First-principles data

DFT (LDA) gives ZrMo<sub>2</sub>S<sub>8</sub> (#12) (remark: doubtful: it includes the strain energy of another functional's geometry) a ΔE<sub>f</sub> of -0.60 eV/atom. RPA@PBEsol predicts that inverse Heusler Fe<sub>2</sub>CoGe (remark: doubtful: it includes the strain energy of another functional's geometry) has a ΔE<sub>f</sub> of -0.14 eV/atom. DFT (r2SCAN) gives SrMn<sub>2</sub>Te<sub>3</sub> (#164) (remark: not the ground state) a ΔE<sub>f</sub> of -0.96 eV/atom. DFT (LDA) gives Sc<sub>5</sub>Sb<sub>4</sub>S (#139) (remark: doubtful: it includes the strain energy of another functional's geometry) a ΔE<sub>f</sub> of -1.17 eV/atom.